Calculated properties

We ran PBE on a neutral Mo-on-Ti antisite (Mo_Ti) (site 3 of 3) in Ti3MoN2 (space group #44) (biaxially strained by -3% in the (001) plane (tetragonal {001}), cell of 30 atoms) and found that its mean radial shift ⟨Δr⟩ of the defect's first neighbours (negative if inward) is 0.042 Å and its largest displacement of a host atom is 0.111 Å.